DFT results

A 2D sheet of WTeO6 was studied in DFT-PBE, where its enthalpy of formation equals -1.27 eV per atom.

BaHfTi2O7 (Imma) was studied in DFT-PBEsol, where its enthalpy of formation equals -3.16 eV per atom.

Within DFT-r2SCAN, Cd4Se3Te (P3m1) is found to have an enthalpy of formation of -0.69 eV per atom.

Within DFT-PBE, Cu3BiP2Cl2 (Fmm2) is found to have an enthalpy of formation of -0.14 eV per atom.